Ga4AlPAs4 [I-4m2], (100) surface, 6.0 Å film | hybrid DFT (HSE06) | calculated Eg: 0.80 eV
GeBiSb3Te7 [P3m1], neutral Sb vacancy (site 2 of 3), 36-atom cell, from the pure elements | rev-vdW-DF2 | E_f: 1.76 eV
CsKAg4Cl4IBr [Pm, #6], neutral H interstitial (H_i), 24 atoms per supercell, pure elements as reference | r2SCAN+D3(BJ) | E_f: 1.42 eV
corundum-type Ga2O3(0001) surface, 9.1 Å thin film | GLLB-SC | calculated Eg^dir: 5.052 eV [measured: bulk Ga2O3 (α (corundum), R-3c): smallest direct gap 5.3 eV]
Heusler LiAg2In | r2SCAN+D3(BJ) | density of states N(E) averaged over approximately EF ± 0.4 eV: 0.276 states/eV per atom
GeSn3Si2N8 [C2, #5], neutral Sn-site vacancy (V_Sn) (site 2 of 2), periodic cell with 28 atoms | DFT (PBEsol) (remark: doubtful) | highest spin magnetic moment among all atomic sites: 0.514 μB
TeO2 [P43212, #96], neutral Te-site vacancy (V_Te), periodic cell with 24 atoms | WC | calculated widest DOS gap near the Fermi level EF: 1.230 eV | calculated E_gap (HOMO-LUMO): 1.230 eV [measured: undoped TeO2 (α, P41212): optical gap 3.75 eV]
ScCd3 [P63/mmc, #194] | DFT (PBEsol) | calculated Eg: 0.00 eV